Simulation summary

## Ru [#194], migration of a substitutional Cr impurity atom into a neighboring V_Ru, 2.7 Å jump with fractional vector 1, 1, 0
PBEsol + a wind-force scattering model results
remark: the same calculation in r2SCAN missed its lab check; the functionals differ widely; its sign is often wrong in transition metals
electron-wind coefficient K = Z*<sub>wind</sub> ρ for current along the jump (negative for a push along the electron flow): 142 μΩ-cm

## the reaction Al(N(CH3)3)* → Al* + N(CH3)3* on Mo(110)
harmonic transition-state theory on optB88-vdW//rev-vdW-DF2 results
remark: the same calculation in rev-vdW-DF2 missed its lab check on barriers
lg(k<sub>fwd</sub>/s⁻¹) at 200 °C: 4.0
lg(k<sub>fwd</sub>/s⁻¹) at 300 °C: 5.6
lg(k<sub>fwd</sub>/s⁻¹) at 400 °C: 6.7
log10(k<sub>rev</sub>/s⁻¹) at 300 °C, per site at unit coverages: 7.7

## gas-phase dissociative ionization e⁻ + RuMeF2 → RuMeF + F⁺ + 2 e⁻
r2SCAN-D4//ωB97X-D3(BJ) results
remark: not checked against measurements
thermodynamic energy threshold E<sub>thr</sub> at 0 K: 22.47 eV

## dissociation of adsorbed SiF<sub>2</sub>I into adsorbed SiFI and F on Ni/Si-terminated NiSi(010) (b < a < c setting)
RPBE//rev-vdW-DF2 results
E<sub>a</sub> from the adsorbed reactant: 0.54 eV

## the Σ11 (110) twist grain boundary in bcc W
RPBE results
remark: not checked against measurements
work of separation (W<sub>sep</sub>): 4.90 J m⁻²

## amorphous In-Zn oxide (In:Zn = 1:1), Zn atom (bonded to 4 O; 3.95 Å from the defect) at an O vacancy holding one H (charge +1; as H on metal; the missing O was bonded to 3 In and 1 Zn; nearest metals In at 2.0 Å, In at 2.3 Å, In at 2.5 Å, Zn at 2.6 Å and Zn at 2.6 Å)
DFT-r2SCAN results
remark: such values missed their lab check; a learned potential made the glass
QCC C_Q for Zn-67: 33.0 MHz
quadrupolar asymmetry parameter η<sub>Q</sub>: 0.20

## dissociation of gaseous Ni(CO)(PH<sub>3</sub>) into Ni(CO) and PH<sub>3</sub>
PBE0-D3(BJ)//ωB97X-D3(BJ) results
remark: not checked against measurements
bond cleavage energy at 0 K: 1.56 eV

## alpha-Al<sub>2</sub>O<sub>3</sub> [#167], chlorine substituting for oxygen next to the oxygen vacancy, charge 0, spin 1/2, about C1 symmetry, nucleus: Al with 5 O at 1.82 to 2.06 Å, 2.56 Å from the atom with the most spin
DFT-HSE06 results
remark: the isotropic part lacks core polarization
principal ²⁷Al hyperfine coupling of smallest magnitude: 434 MHz
intermediate-magnitude principal component of A(²⁷Al): 435 MHz
aluminum-27 A-tensor principal value with the largest magnitude: 501 MHz

## β-Si3N4(0001) with 6.0 OH and 6.0 NH per nm², reaction O-H* + HfCl4 → O-HfCl3* + HCl at a full inhibitor layer of (dimethylamino)trimethylsilane (bound by SiMe3(NMe2) + H* → SiC3H9* + C2H7N; 2.0 per nm²), less one molecule per cell,, 1.50 nm² cell, gas at 10 Pa
transition-state theory on r2SCAN+rVV10 results
remark: not checked against measurements; from a constrained structure, not a true saddle; the slab has a lower form; with estimated vibrations
Arrhenius activation energy E<sub>a</sub> with the adsorbed state as initial state, T = 250 °C: 1.53 eV
lg(A/s⁻¹) for the forward reaction of the adsorbed reactant, T = 250 °C: 13.1
log10 of the rate constant from the adsorbed state in s⁻¹ at 250 °C: -1.6
decadic logarithm of the reaction probability per incident molecule at 250 °C: -2.3

## dissociation of adsorbed AlFI<sub>2</sub> into AlFI* and I* on Al-terminated Al<sub>3</sub>Ti(110)
RPBE//rev-vdW-DF2 results
remark: this method puts whole depositions too far uphill
energy of reaction with all species adsorbed separately: 0.07 eV

## an adlayer of CH3C on Mo/N-terminated β-Mo2N(001), 1.08 nm² cell
RPBE//rev-vdW-DF2 results
remark: not checked against measurements
average formation energy per adsorbed species at 0.9 per square nanometre, relative to CH<sub>4</sub> and H<sub>2</sub> in the gas phase: 1.79 eV
average formation energy per adsorbed species at 1.9 per square nanometre, relative to CH<sub>4</sub> and H<sub>2</sub> in the gas phase: 1.86 eV
average formation energy per adsorbed species at 2.8 per square nanometre, relative to CH<sub>4</sub> and H<sub>2</sub> in the gas phase: 1.95 eV
average formation energy per adsorbed species at 4.6 per square nanometre, relative to CH<sub>4</sub> and H<sub>2</sub> in the gas phase: 2.15 eV
average formation energy per adsorbed species at 5.6 per square nanometre, relative to CH<sub>4</sub> and H<sub>2</sub> in the gas phase: 2.28 eV
average formation energy per adsorbed species at 6.5 per square nanometre, relative to CH<sub>4</sub> and H<sub>2</sub> in the gas phase: 2.47 eV

## elementary step SiH<sub>3</sub>OC(CH<sub>3</sub>)(CHC(CH<sub>3</sub>)(O))(ads) → acac(ads) + SiH<sub>3</sub>(ads) on the Ni(111) surface, acac: acetylacetonate
harmonic transition-state theory on rev-vdW-DF2 results
remark: this method missed its lab check on barriers; a lower, chelated state may have been missed; the path may rise further; it probably has a faster way to split; only an estimate, as no saddle converged
lg(k<sub>fwd</sub>/s⁻¹) at 200 °C: 10.1
lg(k<sub>fwd</sub>/s⁻¹) at 300 °C: 10.4
lg(k<sub>fwd</sub>/s⁻¹) at 400 °C: 10.6

## HfSiO4 [I41/amd], interstitial H, charge 0, spin 1/2, about C2 symmetry, nucleus: O with 1 Si at 1.64 Å and 2 Hf at 2.14 to 2.21 Å, 2.04 Å from the atom with the most spin, mean of 2 alike
DFT-HSE06 results
remark: this charge is never the stable one
¹⁷O HFC principal value A<sub>ii</sub> (lowest in magnitude): -30.8 MHz
¹⁷O A-tensor eigenvalue of intermediate magnitude: -31.0 MHz
largest-magnitude principal value of the ¹⁷O hyperfine tensor: -63.4 MHz
core-polarization contribution to the ¹⁷O isotropic hyperfine coupling constant: 8.13 MHz

## a free-standing (211) film of 3 cation layers cut from antipolar orthorhombic (Pbca) HfO2, indexed on a 10.0 × 5.2 × 5.0 Å cell, bare
one-shot HSE06 on r2SCAN+rVV10 orbitals and geometries results
remark: not checked against measurements
E<sub>surf</sub> (mean of both faces): 1.25 J m⁻²
energy with respect to the bulk monoclinic (P21/c) phase: 636.8 meV per cation
total energy of the corresponding bulk phase relative to the bulk m-phase (P21/c): 56.9 meV per cation

## an isolated pair of neutral Ge and Hg atoms, lowest electronic state found, positive if the Hg end is positive
scalar-relativistic r2SCAN results
μ(R = 2.4 Å): 1.69 D

## bare monoclinic WO3(001), ordered monolayer of the thiol C12H23F3S (R-SH → RS* + H*, R = 12,12,12-trifluorododecyl, H* on a surface anion), 1.84 molecules per nm², 1 per cell
r2SCAN+rVV10 on rev-vdW-DF2 geometries results
remark: this kind of calculation missed its lab check; such changes were mostly too negative; protons moved, so the layer isn't quite the equation's product
WF shift vs. uncoated substrate (flat-band vacuum-level step): -1.07 eV

## 4H-SiC, boron substituting for silicon next to interstitial hydrogen, 4H polytype, charge -1, spin 1/2, on the hexagonal site of Si, about C3v symmetry, nucleus: Si with 4 C at 1.87 to 1.91 Å, 2.55 Å from the atom with the most spin, mean of 3 alike
DFT-HSE06 results
remark: the isotropic part lacks core polarization
eigenvalue of A(²⁹Si) closest to zero: -24.4 MHz
median-magnitude eigenvalue of A(²⁹Si): -25.1 MHz
largest-magnitude principal component of A(²⁹Si): -30.5 MHz

## TiSi [#62], platinum substituting for titanium
r2SCAN + defect scattering theory results
remark: not checked against measurements; only the initial slope, as a whole at.% may add far less
direction-averaged residual resistivity per atomic percent in the dilute limit: 202 μΩ cm per at.%
dilute-limit defect resistivity per at.% for current along a: 205 μΩ cm per at.%
residual resistivity increase per at.% of defects along [010], dilute limit: 183 μΩ cm per at.%
residual resistivity increase per at.% of defects along [001], dilute limit: 218 μΩ cm per at.%

## the aqueous cleavage of the P-O bond of PO(OH)2-OPO(OH)2 (a cluster model of phosphosilicate glass) by F⁻, 3 further explicit waters, etchant at 1 mol/L, associative path
PBE0-D3(BJ)/SMD//B3LYP-D4 results
remark: this method missed its lab check; the change with temperature is unreliable
log10 of the pseudo-first-order Eyring rate constant per bond in s⁻¹ at 80 °C and 1 mol/L etchant: -0.5

## c-Si, substitutional gold dopant next to a substitutional carbon dopant, net spin 1 μB at charge 0 and 2 μB at charge -1
HISS results
remark: the spin is unsure; such values missed their lab check
reorganisation energy λ for q = 0, starting at the q = -1 equilibrium geometry: 0.13 eV
mean number of phonons emitted (Huang–Rhys factor) on relaxing in charge state 0 from the charge -1 geometry: 6.4
effective harmonic phonon energy of the q = 0 potential energy curve in the 0/-1 configuration coordinate diagram: 20 meV
reorganisation energy λ for q = -1, starting at the q = 0 equilibrium geometry: 0.14 eV
mean number of phonons emitted (Huang–Rhys factor) on relaxing in charge state -1 from the charge 0 geometry: 6.4
effective harmonic phonon energy of the q = -1 potential energy curve in the 0/-1 configuration coordinate diagram: 22 meV

## a-SiO<sub>2</sub> with a surface OH coverage of 4.1 per nm², reaction O-H* + HfCp2Me2 → O-Hf(C5H5)2Me* + CH4 (HfCp2Me2 = bis(cyclopentadienyl)dimethylhafnium), 1.45 nm² cell
ωB97M-V//r2SCAN+rVV10 results
remark: r2SCAN+rVV10 missed its lab check on barriers; a lower path may exist; one patch of a glass that a learned potential made; the slab has a lower form
energy barrier with respect to the adsorbed state: 0.64 eV
apparent barrier (transition state vs. separated reactants): -0.66 eV

## rock-salt MgO, diffusion of the Na<sub>Mg</sub>-V<sub>Mg</sub> complex, path: the lowest for long-range travel, charge -3
DFT-r2SCAN results
remark: the pair may not be bound; a rival form or path lies close; not checked against measurements
migration energy E<sub>m</sub> at ΔV/V<sub>0</sub> = -1.5% (hydrostatic): 1.818 eV
migration energy E<sub>m</sub> at ΔV/V<sub>0</sub> = +1.5% (hydrostatic): 1.699 eV
lowest migration barrier over all orientations under -2% biaxial strain in the (001) plane: 1.749 eV
lowest migration barrier over all orientations under +2% biaxial strain in the (001) plane: 1.495 eV
minimum hopping barrier among orientations at ε = -1% under uniaxial stress σ ∥ [110]: 1.743 eV
minimum hopping barrier among orientations at ε = +1% under uniaxial stress σ ∥ [110]: 1.612 eV

## bimolecular gas-phase exchange SiH(CH3)3 + AlCl3 → SiHCl(CH3)2 + Al(CH3)Cl2
ωB97X-D3(BJ) results
d(Si-C) for the reacting bond of reactant 1: 1.87 angstrom
MBO(Si–C) for the reacting bond in the first reactant: 1.11
Hirshfeld partial charge on the Si atom of the first reactant: 0.36 e
r(Al-Cl) for the reacting bond of reactant 2: 2.07 angstrom
Al–Cl Mayer bond order in the second reactant (reacting bond): 1.27
Hirshfeld partial charge on the Al atom of the second reactant: 0.54 e

## reaction C2H2* → 2 CH* on N-terminated ε-TaN(10-11)
harmonic transition-state theory on RPBE//rev-vdW-DF2 results
remark: a much lower path may exist
lg(k<sub>fwd</sub>/s⁻¹) at 200 °C: -10.3
lg(k<sub>fwd</sub>/s⁻¹) at 300 °C: -6.2
lg(k<sub>fwd</sub>/s⁻¹) at 400 °C: -3.3
log10(k<sub>rev</sub>/s⁻¹) at 300 °C, per site at unit coverages: -11.6
log10 γ at 300 °C, γ = reaction probability per gas-surface collision: 0.0

## N3≡Ga• dangling bond near the SiO<sub>2</sub>/GaN polar-face interfaces, 0.7 Å into the GaN from interface 1, the Ga face, (0001), of GaN against SiO2, total charge 0, reaction: Ga• + H2 → Ga-H + H
r2SCAN+rVV10 + transition-state theory with a kT/h prefactor results
remark: one path at one site in one model; the released atom ends up bonded, not free; not checked against measurements
log10 k<sub>r</sub> (s⁻¹, ZPE-corrected, T = 125 °C): 6.9
log10 k<sub>r</sub> (s⁻¹, ZPE-corrected, T = 400 °C): 9.6

## unmodified silver (111), ordered monolayer of the thiol C6H6S (R-SH → RS* + ½ H2, R = phenyl), 3.47 molecules per nm², 1 per cell
BEEF-vdW on rev-vdW-DF2 geometries results
remark: not checked against measurements; without the metal adatoms that real thiolates bind
reaction energy per molecule relative to the uncoated surface and gas-phase molecules (negative = favorable): -0.54 eV

## substitutional F on the Se site in freestanding 2H-WSe<sub>2</sub> monolayer
DFT-HSE06 results
remark: a lower bound, as the guest's own compounds aren't counted; not checked against measurements
formation energy in charge state 0, W-rich conditions, with F in equilibrium with F<sub>2</sub> gas: -1.12 eV
formation energy in charge state 0, Se-rich conditions, with F in equilibrium with F<sub>2</sub> gas: -0.15 eV

## hydrogenated amorphous silicon carbide (SiC:H) with 42% H (modelled as Si40C44H60), one Ne atom, at one cell's bottleneck, in a ring of 11 Si and 11 C atoms, centred 1.62 Å from the nearest atom of the undisturbed glass, closest contact Ne to H 2.01 Å, at the transition state
r2SCAN+rVV10 results
remark: the glass is a bond-switching model
neon partial charge from Bader analysis: -0.05 e
maximum host-atom displacement: 0.75 angstrom
host strain energy: 0.36 eV

## InGaZnO<sub>4</sub> with an amorphous structure, O atom (bonded to 3 In and 1 Ga; 3.45 Å from the defect) at an O vacancy holding one H (charge -1; as H on metal; the missing O was bonded to 1 In, 1 Ga and 1 Zn; nearest metals In at 1.9 Å, Ga at 2.1 Å, Zn at 2.1 Å, Ga at 2.8 Å and Ga at 3.2 Å)
HSE06 on r2SCAN geometries results
remark: such values missed their lab check; a learned potential made the glass; it may ionize in a larger cell; metals trap two of the electrons, and in HSE06 such forms are almost never as stable as charge +1
¹⁷O quadrupole coupling C_Q (eQV_zz/h): 2.16 MHz

## CrB-type TaB, (111) top surface, current in that plane and perpendicular to [10-1], single crystal with fully diffuse surfaces
r2SCAN + a Boltzmann size-effect model results
remark: not checked against measurements; its bulk resistivity comes from a calculation that missed its lab check
resistivity of a 5 nm wide square wire at 295 K: 31.8 μΩ-cm
resistivity of a 10 nm wide square wire at 295 K: 20.2 μΩ-cm
resistivity of a 20 nm wide square wire at 295 K: 14.1 μΩ-cm

## the gas-phase dissociative electron attachment e⁻ + Re(OMe) → Re + OCH3⁻
ωB97M-V//ωB97X-D3(BJ) results
remark: not checked against measurements
thermodynamic energy threshold E<sub>thr</sub> at 0 K: 1.28 eV

## amorphous phase of In-Ga-Zn-O with 1:3:2 cation stoichiometry, In atom (neighbours O at 2.09, 2.17, 2.21 and 2.30 Å; H at 1.80 Å; nearest metal Zn at 3.01 Å; 1.8 Å from the defect) at interstitial H (charge -1; as H on metal; nearest metals In at 1.8 Å, Zn at 2.2 Å, Zn at 2.9 Å, Zn at 2.9 Å and Ga at 3.1 Å)
DFT-r2SCAN results
remark: such values missed their lab check, which had only other elements; a learned potential made the glass; usually not the lowest form at this charge; includes a lasting rearrangement of the glass
C_Q(¹¹⁵In): -318 MHz
quadrupolar asymmetry parameter η<sub>Q</sub>: 0.87